Simulation summary

Compound & Space group & Method & Total magnetic moment per atom [Bohr magnetons per atom] \\
\hline
orthorhombic ThMnP & Pnma & r2SCAN & 1.03 \\
orthorhombic NaZnGa & Cmcm & r2SCAN & 0.00 \\
TlMnCrSe3 & Cmcm & r2SCAN & 0.00 \\
tetragonal RbZn4AsP2 & P4/mmm & r2SCAN+rVV10 & 0.00 \\